Simulation summary

With LDA, we obtain for Au$_{6}$In$_{2}$Sn (010) (C2/m, No. 12) (slab thickness = 8.0 Å) a surface energy of 0.53 J/m².

Calculations on SnGeS$_{2}$Se$_{2}$ (P2$_{1}$/m, No. 11) with rVV10 yield a formation energy of -0.26 eV per atom.

With PET-MAD-S 1.6 (machine-learned potential), we obtain for the (010) surface of Sc5ZrSb6 (C2/m) (6.1 Å film) a surface energy of 1.17 J/m².

Calculations on Li3CeBiAs (C2/m) with PBEsol yield a net magnetic moment of 0.16 μB per atom.

With MACE-MPA-0 (machine-learned potential), we obtain for ScMnSi (001) (P4/nmm, No. 129) (slab thickness = 13.3 Å) a surface energy of 0.93 J/m².

Calculations on ZrPtAl (P-62m, No. 189) with PET-MAD-S 1.6 (machine-learned potential) (remark: doubtful: it relaxed to a cell whose proportions differ from the given one's by over 8%) yield a volume of 17.8 Å³ per atom.

With r²SCAN, we obtain for zinc on the germanium site ($\mathrm{Zn_{Ge}}$) in Cu$_{2}$GeS$_{3}$ (Imm2, No. 44) (1 of 5 replaced) a lattice constant a of 3.686 Å, a lattice constant b of 11.14 Å, a lattice constant c of 5.331 Å, a mean distance from the doped site to its 4 nearest neighbours of 2.329 Å and a change in volume per atom of -0.343 %.

Calculations on a neutral tantalum-on-platinum antisite defect ($\mathrm{Ta_{Pt}}$) (next to 6 Se) in a sheet of Pt$_{3}$TaTeSe$_{7}$ (36-atom supercell) with MS-B86bl yield a density of states within about 0.4 eV of the Fermi level of 0.168 states/eV per atom.

With mTASK, we obtain for Nb$_{3}$Se$_{4}$ (P6$_{3}$/m, No. 176) a density of states within about 0.4 eV of the Fermi level of 0.353 states/eV per atom.

Calculations on Fe substituting for Si in α-cristobalite SiO2 (P41212) (25% Fe) with LAK yield a net spin moment of the cell of 4 μB and a largest spin moment on one atom of 3.360 μB.

With PBEsol, we obtain for lead on the copper site ($\mathrm{Pb_{Cu}}$) in K$_{2}$CuNbS$_{4}$ (Fddd, No. 70) (1 of 4 replaced) a substitution energy of 1.98 eV.

Calculations on WRhPt$_{3}$Ni (010) (Cmcm, No. 63) (slab thickness = 14.0 Å) with r²SCAN yield a work function of 4.85 eV.

With PET-OMAD-S (machine-learned potential), we obtain for KNaCuS2 (Cmc21) a volume of 21.5 Å³ per atom.

Calculations on silicon on the gallium site ($\mathrm{Si_{Ga}}$) (5-fold site) in Ba$_{2}$CuGa$_{3}$Al$_{4}$ (C222, No. 21) (1 of 9 replaced) with r2SCAN+SOC yield a density of states within about 0.4 eV of the Fermi level of 0.325 states/eV per atom.

With HSE06, we obtain for In$_{5}$Al$_{2}$As$_{7}$ (I-4m2, No. 119) a calculated widest gap near the Fermi level of 0.931 eV and a calculated gap between filled and empty levels of 0.931 eV.

With PBEsol, we obtain for Zr$_{5}$TiNbBi (Amm2, No. 38) (remark: doubtful: the cell and its end members may not have kept one structure) an energy of mixing from Ti6NbBi and Zr6NbBi in the Amm2 structure of 2.133 meV/atom.